Computed values

With HSE06 hybrid DFT, we obtain for the Sn(Hf) defect in m-hafnia (remark: shallow levels aren't counted) an upper limit of the stable charge-state range of 1 e and a lower limit of the stable charge-state range of -2 e.
With HSE06 hybrid DFT, we obtain for the B(Si)-B(C) associate in 4H-silicon carbide (space group P63mc) (remark: shallow levels aren't counted) an upper limit of the stable charge-state range of 0 e and a lower limit of the stable charge-state range of -2 e.
Calculations on the Si(B)-S(N) associate in c-boron nitride with HSE06 hybrid DFT (remark: shallow levels aren't counted) yield an upper limit of the stable charge-state range of 2 e and a lower limit of the stable charge-state range of 0 e.
With HSE06 hybrid DFT, we obtain for the H(i) defect in silicon-I (remark: shallow levels aren't counted) an upper limit of the stable charge-state range of 1 e and a lower limit of the stable charge-state range of -1 e.
With HSE06 hybrid DFT, we obtain for the C(N) defect in sinoite (disilicon dinitride oxide) (remark: shallow levels aren't counted) an upper limit of the stable charge-state range of 1 e and a lower limit of the stable charge-state range of -1 e.
With HSE06 hybrid DFT, we obtain for the Fe(Ga)-F(N) associate in wurtzite gallium(III) nitride (remark: shallow levels aren't counted) an upper limit of the stable charge-state range of 2 e and a lower limit of the stable charge-state range of 1 e.
With HSE06 hybrid DFT, we obtain for the Va(O)-C(Si) associate in alpha-quartz silicon dioxide (space group P3221) (remark: C_Si–v_O(+2) may not be converged; shallow levels aren't counted) an upper limit of the stable charge-state range of 2 e.
With HSE06 hybrid DFT, we obtain for the Hf(Zr)-Al(Zr) associate in monoclinic zirconium dioxide (remark: the host may rearrange around Al_Zr–Hf_Zr(+1); shallow levels aren't counted) an upper limit of the stable charge-state range of 1 e.